| Crystal | Space group | Case | Theory | Remark | Result |
|---|---|---|---|---|---|
| In3GaS4 | P3m1, #156 | tin on the indium site (site 1 of 3), 1/12 substitution | PBE+D3(BJ) | - | a 3.810 Å; c-axis lattice parameter 16.06 Å; mean distance between the dopant and its 4 nearest neighbours 2.629 Å; ΔV/V (per-atom volumes) -0.014 % |
| In4Sb3As | P-43m | neutral As interstitial, 32-atom cell | r²SCAN+D3(BJ) | doubtful: the moment doesn't fit the electron count, so bands are partly filled on this k-mesh | net magnetic moment of the simulation cell (spin only) 0.750 μ_B; maximum site-projected spin moment 0.137 μ_B |